Task: estimate the HSE06 result for a Ni(i) center in Si (most stable configuration of each charge state).
Answer: relaxation volume in charge state 0 4.7 Å^3, rate of change of formation energy with (001) in-plane biaxial tensile strain at charge 0 -36 meV/%, lowest slope of formation energy vs. tensile strain among defect orientations, uniaxial stress along [110], charge 0 -23 meV/% and maximum ∂E_form/∂ε over orientations, uniaxial tension along [110] with lateral relaxation, charge state 0 -11 meV/%

Q: What does PBEsol give for perovskite-phase SrHfO3 with 1 magnesium and 2 tantalum co-substituted for hafnium in every 8 formula units (lowest arrangement found, stress-free, space group P-1, pseudocubic axes a ≤ b ≤ c, single domain at 0 K and fixed strain) (remark: the same calculation in r2SCAN+rVV10 missed its lab check)?
A: The avg. static dielectric constant κ is 33.8, the static k-value in the a direction is 34.6, the static dielectric tensor component εbb is 34.5 and the static dielectric constant along c is 32.2.